Cu<sub>5</sub>Sb (space group C2/m), (010) slab, 7.5 Å thin film; r²SCAN; average nearest-neighbour interatomic distance: 2.490 Å; slab thickness between the outermost nuclei: 6.239 Å; min. internuclear distance: 2.442 Å
PtIr<sub>8</sub> (space group I4/mmm), (100) slab, 16.3 Å thin film; r²SCAN; average nearest-neighbour interatomic distance: 2.648 Å; slab thickness between the outermost nuclei: 14.72 Å; min. internuclear distance: 2.586 Å
Ga<sub>4</sub>Sc<sub>2</sub>La (space group Immm), (010) slab, 8.3 Å thin film; r²SCAN; average nearest-neighbour interatomic distance: 2.655 Å; slab thickness between the outermost nuclei: 6.239 Å; min. internuclear distance: 2.446 Å
PdSr<sub>2</sub> (space group I4/mcm), (101) slab, 12.7 Å thin film; r²SCAN; average nearest-neighbour interatomic distance: 3.056 Å; slab thickness between the outermost nuclei: 11.26 Å; min. internuclear distance: 2.891 Å
Ru3CoAl4 (space group I4/mmm), (100) surface, 6.2 Å film; r²SCAN; average nearest-neighbour interatomic distance: 2.528 Å; slab thickness between the outermost nuclei: 4.210 Å; min. internuclear distance: 2.521 Å
Mo<sub>8</sub>Ti (space group C2/m), (100) slab, 18.0 Å thin film; r²SCAN; average nearest-neighbour interatomic distance: 2.641 Å; slab thickness between the outermost nuclei: 17.00 Å; min. internuclear distance: 2.487 Å
GaYSe<sub>2</sub> (space group R-3m), (11-20) slab, 4.0 Å thin film; HSE06; average nearest-neighbour interatomic distance: 2.752 Å; slab thickness between the outermost nuclei: 2.104 Å; min. internuclear distance: 2.712 Å
Co<sub>3</sub>RbO<sub>6</sub>, (010) thin film, ~13 Å thick, indexed on the ordered crystal's axes, outermost Co replaced by Rh; PBEsol; average nearest-neighbour interatomic distance: 1.954 Å; thickness t measured between outermost atomic centres: 11.25 Å; nearest-neighbor distance between a substituted site and the rest of the film: 1.893 Å
InGaTe (space group P3m1), (11-20) surface, 4.2 Å film; r²SCAN; average nearest-neighbour interatomic distance: 2.768 Å; slab thickness between the outermost nuclei: 2.323 Å; min. internuclear distance: 2.725 Å
Al<sub>8</sub>Rh<sub>2</sub>Fe (space group Immm), (001) slab, 16.0 Å thin film; r²SCAN (remark: not the ground state); average nearest-neighbour interatomic distance: 2.502 Å; slab thickness between the outermost nuclei: 14.73 Å; min. internuclear distance: 2.404 Å
Cs2TlAs (space group P21/m), (010) surface, 5.0 Å film; HSE06; average nearest-neighbour interatomic distance: 3.139 Å; slab thickness between the outermost nuclei: 4.173 Å; min. internuclear distance: 2.822 Å
ZnMgS<sub>2</sub> (space group Pmn2<sub>1</sub>), (100) slab, 11.7 Å thin film; HSE06; average nearest-neighbour interatomic distance: 2.335 Å; slab thickness between the outermost nuclei: 10.19 Å; min. internuclear distance: 2.252 Å
ε-Fe<sub>3</sub>Ge, (10-11) slab, 6.0 Å thin film; PBEsol; average nearest-neighbour interatomic distance: 2.397 Å; slab thickness between the outermost nuclei: 5.102 Å; min. internuclear distance: 2.366 Å
HfSbS<sub>4</sub> (space group C2/m), free-standing 2D crystal, 2 layers thick; r²SCAN+D3(BJ); average nearest-neighbour interatomic distance: 2.561 Å; thickness t measured between outermost atomic centres: 8.851 Å; mean interlayer d-spacing: 5.917 Å
Hg<sub>3</sub>SnS<sub>4</sub> (space group I-42m), (100) slab, 6.0 Å thin film; r²SCAN; average nearest-neighbour interatomic distance: 2.357 Å; slab thickness between the outermost nuclei: 6.296 Å; min. internuclear distance: 2.331 Å
SnPb<sub>4</sub>Se<sub>2</sub>Te<sub>3</sub> (space group I4mm), (100) slab, 4.4 Å thin film; HSE06; average nearest-neighbour interatomic distance: 2.908 Å; slab thickness between the outermost nuclei: 4.125 Å; min. internuclear distance: 2.815 Å
IrNbTaTi (space group F-43m), (110) slab, 6.7 Å thin film; r²SCAN; average nearest-neighbour interatomic distance: 2.686 Å; slab thickness between the outermost nuclei: 4.724 Å; min. internuclear distance: 2.596 Å
Al<sub>3</sub>Pd<sub>2</sub>RhHf<sub>3</sub> (space group P-62m), (10-10) slab, 18.6 Å thin film; r²SCAN; average nearest-neighbour interatomic distance: 2.630 Å; slab thickness between the outermost nuclei: 16.73 Å; min. internuclear distance: 2.520 Å
SrSeO4 (space group I41/a), (001) surface, 12.1 Å film; HSE06; average nearest-neighbour interatomic distance: 1.799 Å; slab thickness between the outermost nuclei: 11.01 Å; min. internuclear distance: 1.635 Å
Au6Cu5In, (001) film, about 13 Å thick ({110} on the underlying cubic axes), with Pt for the outermost Au; PBEsol; average nearest-neighbour interatomic distance: 2.632 Å; thickness t measured between outermost atomic centres: 11.21 Å; nearest-neighbor distance between a substituted site and the rest of the film: 2.610 Å
In5N2As2Sb (space group Cm), (010) surface, 4.0 Å film; r²SCAN; average nearest-neighbour interatomic distance: 2.303 Å; slab thickness between the outermost nuclei: 3.879 Å; min. internuclear distance: 2.066 Å
Co<sub>8</sub>V (space group I4/mmm), (110) slab, 10.4 Å thin film; PBEsol (remark: doubtful); average nearest-neighbour interatomic distance: 2.400 Å; slab thickness between the outermost nuclei: 8.628 Å; min. internuclear distance: 2.377 Å
Zn<sub>3</sub>NiZr<sub>4</sub> (space group P4/mmm), (110) slab, 9.2 Å thin film; r²SCAN; average nearest-neighbour interatomic distance: 2.731 Å; slab thickness between the outermost nuclei: 7.061 Å; min. internuclear distance: 2.495 Å
Co<sub>4</sub>TiGe<sub>6</sub>, (100) thin film, ~9 Å thick, indexed on the ordered crystal's axes, outermost Co replaced by Ir; PBEsol; average nearest-neighbour interatomic distance: 2.341 Å; thickness t measured between outermost atomic centres: 8.535 Å; nearest-neighbor distance between a substituted site and the rest of the film: 2.347 Å